formula; symmetry; functional; shear modulus G [GPa]; Young's modulus [GPa]
K2HgTe2; I-42d; r2SCAN+rVV10; 12; 30
Ta2Mn3Co; P6_3/mmc; r²SCAN; 109; 268